At the SOGGA11 level, orthorhombic Ti3Ir2ZnGa2Al (Amm2, #38) shows a formation enthalpy of -0.63 eV/atom.
According to r2SCAN, monoclinic Li2ZnIn2Se4S (Cm, #8) has a formation enthalpy of -1.02 eV/atom.
At the PBEsol level, cubic Fr2AgBiBr6 (Fm-3m, #225) shows a formation enthalpy of -1.24 eV/atom.
At the r2SCAN level, orthorhombic Pt5IrSi3 (Amm2, #38) shows a formation enthalpy of -0.61 eV/atom.
At the optPBE-vdW level, monoclinic Ga3In2P4Sb (Cm, #8) shows a formation enthalpy of -0.26 eV/atom.
At the PET-OMat-S (machine-learned potential) level, Mg2CdSc6Ga3 (Cmmm) shows a formation enthalpy of -0.38 eV/atom.
At the HSE06 level, tetragonal K2N3I (P4/mbm, #127) shows a formation enthalpy of -0.61 eV/atom.
According to SG4, VSe4 (P4/mcc) has a formation enthalpy of -0.47 eV/atom.
According to PBEsol, orthorhombic ZrTaAl (Imma, #74) has a formation enthalpy of -0.26 eV/atom.
At the PBEsol level, tetragonal Ca2LaCu (P4mm, #99) shows a formation enthalpy of 0.00 eV/atom.
At the r2SCAN level, monoclinic SrCaLaTaO6 (Cm, #8) shows a formation enthalpy of -3.35 eV/atom.
At the WC level, tetragonal LaRu2Ge2 (I4/mmm, #139) shows a formation enthalpy of -0.69 eV/atom.
At the LDA level, chalcopyrite AgTlSe2 (I-42d, #122) (remark: doubtful: it includes the strain energy of another functional's geometry) shows a formation enthalpy of -0.11 eV/atom.
According to rev-vdW-DF2, Ir2AlSi (Fm-3m) has a formation enthalpy of -0.46 eV/atom.
According to PBEsol, cubic ScPdCdZn (F-43m, #216) has a formation enthalpy of -0.46 eV/atom.
According to MS-B86bl, orthorhombic BeZnCd2SeTe3 (Amm2, #38) has a formation enthalpy of -0.44 eV/atom.